Calculated properties

According to ωB97M-V/SMD//B3LYP-D4 with 12 explicit outer waters, the aqueous equilibrium [Pb(H2O)6]²⁺ + C4H4O6²⁻ ⇌ [Pb(C4H4O6)(H2O)2] + 4 H2O (ligand, in any protonation state: L-tartrate) (remark: this method missed its lab check; the method's mean absolute error on like measurements is 1.8 log units) has a log10 of the complex formation constant at 25 °C of 4.4 and a standard Gibbs energy of reaction (ΔrG°) at 25 °C of -25.4 kJ mol⁻¹.